Simulation summary

CaCl2·2H2O (Pbcn, No. 60), CB electrons | r2SCAN + spin-orbit coupling | thermopower at 900 K for a doping level of 1e+18 cm⁻³ -541 μV/K | thermopower at 900 K for a doping level of 1e+19 cm⁻³ -345 μV/K | thermopower at 900 K for a doping level of 1e+20 cm⁻³ -162 μV/K
O4SiTi (F-43m, No. 216), free holes | r2SCAN + spin-orbit coupling | thermopower at 900 K for a doping level of 1e+18 cm⁻³ 848 μV/K | thermopower at 900 K for a doping level of 1e+19 cm⁻³ 650 μV/K | thermopower at 900 K for a doping level of 1e+20 cm⁻³ 451 μV/K | thermopower at 900 K for a doping level of 1e+21 cm⁻³ 252 μV/K
ordered Mg0.75Zn0.25O (P4/mmm, No. 123), CB electrons | HSE06 + spin-orbit coupling | thermopower at 900 K for a doping level of 1e+18 cm⁻³ -499 μV/K | thermopower at 900 K for a doping level of 1e+19 cm⁻³ -303 μV/K | thermopower at 900 K for a doping level of 1e+20 cm⁻³ -128 μV/K
N2NiSe2 (C2/m, No. 12), free holes | HSE06 + spin-orbit coupling | thermopower at 900 K for a doping level of 1e+18 cm⁻³ -47 μV/K | thermopower at 900 K for a doping level of 1e+19 cm⁻³ -20 μV/K | thermopower at 900 K for a doping level of 1e+20 cm⁻³ 110 μV/K | thermopower at 900 K for a doping level of 1e+21 cm⁻³ 52 μV/K
GeLiTb (P-62m, No. 189), CB electrons | r2SCAN + spin-orbit coupling (remark: The undoped crystal's own electrons and holes change the coefficient by 10 μV/K or more up to 10¹⁹ per cm³ at 300 K, up to 10²⁰ at 600 K and up to 10²⁰ at 900 K, and the second set's often at heavier doping and lower temperature too. Those values hang on the overlap, and on giving electrons and holes the same relaxation time. r2SCAN can close a real gap. In the DFT code and without spin-orbit coupling, HSE06 gives these bands no gap) | thermopower at 900 K for a doping level of 1e+18 cm⁻³ -29 μV/K | thermopower at 900 K for a doping level of 1e+19 cm⁻³ -31 μV/K | thermopower at 900 K for a doping level of 1e+20 cm⁻³ -52 μV/K | thermopower at 900 K for a doping level of 1e+21 cm⁻³ -39 μV/K
S2Sn (R-3m, No. 166), free holes | r2SCAN + spin-orbit coupling | thermopower at 900 K for a doping level of 1e+18 cm⁻³ 827 μV/K | thermopower at 900 K for a doping level of 1e+19 cm⁻³ 630 μV/K | thermopower at 900 K for a doping level of 1e+20 cm⁻³ 432 μV/K | thermopower at 900 K for a doping level of 1e+21 cm⁻³ 243 μV/K
stillwellite-type BO5PSr, CB electrons | r2SCAN + spin-orbit coupling | thermopower at 900 K for a doping level of 1e+18 cm⁻³ -546 μV/K | thermopower at 900 K for a doping level of 1e+19 cm⁻³ -349 μV/K | thermopower at 900 K for a doping level of 1e+20 cm⁻³ -165 μV/K
K3SiTe3 (C2/m, No. 12), CB electrons | HSE06 + spin-orbit coupling | thermopower at 900 K for a doping level of 1e+18 cm⁻³ -636 μV/K | thermopower at 900 K for a doping level of 1e+19 cm⁻³ -438 μV/K | thermopower at 900 K for a doping level of 1e+20 cm⁻³ -245 μV/K | thermopower at 900 K for a doping level of 1e+21 cm⁻³ -76 μV/K
I2Yb (P-3m1, No. 164), free holes | r2SCAN + spin-orbit coupling (remark: The undoped crystal's own electrons and holes change the coefficient by 10 μV/K or more up to 10¹⁹ per cm³ at 300 K, up to 10²¹ at 600 K and up to 10²¹ at 900 K, and the second set's often at heavier doping and lower temperature too. Those values, of which some even have their sign reversed, hang on the gap, and on giving electrons and holes the same relaxation time. r2SCAN usually makes a gap too narrow. HSE06 gives these bands a gap of 2.43 eV; The holes are so heavy that they may hop rather than move in bands, which the calculation assumes) | thermopower at 900 K for a doping level of 1e+18 cm⁻³ -243 μV/K | thermopower at 900 K for a doping level of 1e+19 cm⁻³ -245 μV/K | thermopower at 900 K for a doping level of 1e+20 cm⁻³ -257 μV/K | thermopower at 900 K for a doping level of 1e+21 cm⁻³ -333 μV/K
fluorite-type BaCl2, free holes | HSE06 + spin-orbit coupling | thermopower at 900 K for a doping level of 1e+18 cm⁻³ 885 μV/K | thermopower at 900 K for a doping level of 1e+19 cm⁻³ 686 μV/K | thermopower at 900 K for a doping level of 1e+20 cm⁻³ 488 μV/K | thermopower at 900 K for a doping level of 1e+21 cm⁻³ 292 μV/K
Cu3S3SeV (R3m, No. 160), free holes | HSE06 + spin-orbit coupling | thermopower at 900 K for a doping level of 1e+18 cm⁻³ 720 μV/K | thermopower at 900 K for a doping level of 1e+19 cm⁻³ 523 μV/K | thermopower at 900 K for a doping level of 1e+20 cm⁻³ 328 μV/K | thermopower at 900 K for a doping level of 1e+21 cm⁻³ 151 μV/K
C16H20FeN14S2 (P-1, No. 2), free holes | r2SCAN + spin-orbit coupling (remark: The holes are so heavy that they may hop rather than move in bands, which the calculation assumes) | thermopower at 900 K for a doping level of 1e+18 cm⁻³ 813 μV/K | thermopower at 900 K for a doping level of 1e+19 cm⁻³ 615 μV/K | thermopower at 900 K for a doping level of 1e+20 cm⁻³ 416 μV/K | thermopower at 900 K for a doping level of 1e+21 cm⁻³ 217 μV/K
La2O7ScTa (Imma, No. 74), free holes | r2SCAN + spin-orbit coupling | thermopower at 900 K for a doping level of 1e+18 cm⁻³ 770 μV/K | thermopower at 900 K for a doping level of 1e+19 cm⁻³ 571 μV/K | thermopower at 900 K for a doping level of 1e+20 cm⁻³ 374 μV/K | thermopower at 900 K for a doping level of 1e+21 cm⁻³ 181 μV/K
AgLa5S8 (I-4, No. 82), CB electrons | r2SCAN + spin-orbit coupling | thermopower at 900 K for a doping level of 1e+18 cm⁻³ -649 μV/K | thermopower at 900 K for a doping level of 1e+19 cm⁻³ -451 μV/K | thermopower at 900 K for a doping level of 1e+20 cm⁻³ -261 μV/K | thermopower at 900 K for a doping level of 1e+21 cm⁻³ -116 μV/K
Ho2O6S (C2/c, No. 15), CB electrons | HSE06 | thermopower at 900 K for a doping level of 1e+18 cm⁻³ -659 μV/K | thermopower at 900 K for a doping level of 1e+19 cm⁻³ -461 μV/K | thermopower at 900 K for a doping level of 1e+20 cm⁻³ -267 μV/K | thermopower at 900 K for a doping level of 1e+21 cm⁻³ -97 μV/K
defect chalcopyrite In2Te4Zn, free holes | HSE06 + spin-orbit coupling | thermopower at 900 K for a doping level of 1e+18 cm⁻³ 623 μV/K | thermopower at 900 K for a doping level of 1e+19 cm⁻³ 425 μV/K | thermopower at 900 K for a doping level of 1e+20 cm⁻³ 237 μV/K | thermopower at 900 K for a doping level of 1e+21 cm⁻³ 91 μV/K